Calculated properties

HISS predicts that Bi substituting for Co in D019 WCo3 [P63/mmc] (1 in 18) (remark: doubtful: the cells may be in different spin or electronic states, so their differences needn't come from the stated change) has a density of states N(E) averaged over approximately EF ± 0.4 eV of 0.361 states/eV per atom and a spin polarisation near the Fermi level of 22.94 %.
DFT-HSE06 predicts that a Ti-for-Zr substitution (site 2 of 3) in Zr₂S₃ [P3̄1c, No. 163] (1 out of 16) has a density of states N(E) averaged over approximately EF ± 0.4 eV of 0.328 states/eV per atom.